{"compound": "Cs2AgTlCl2F4", "space_group": "I4/mmm", "method": "LDA", "remark": "doubtful: it includes the strain energy of another functional's geometry", "energy of mixing from Cs2AgTlF6 and Cs2AgTlCl6 in the Fm-3m structure [meV/atom]": 58.35}
{"compound": "Cs2AgTlCl5F", "space_group": "I4mm", "method": "r2SCAN+SOC", "remark": "doubtful: the cell and its end members may not have kept one structure", "energy of mixing from Cs2AgTlF6 and Cs2AgTlCl6 in the Fm-3m structure [meV/atom]": 17.79}